Computed values

Formula & Functional & Remark & Energy difference between substitutional In and the most stable state of In there [eV] & Energy of the In–vacancy complex on Cu sites above the most stable In configuration there [eV] \\
\hline
In diffusion along the Σ11 (113)[1-10] symmetric tilt grain boundary in fcc Cu & RPBE & the same calculation in r2SCAN missed its lab check & 0.00 & 0.40 \\